{"compound": "tetragonal ZnGa2SiAs4", "space_group": "I-42m", "system": "-2% biaxial strain in the (100) plane", "method": "DFT-PBEsol", "energy relative to the unstrained cell [meV/atom]": 6.737, "mean in-plane stress, positive in tension [GPa]": -2.518}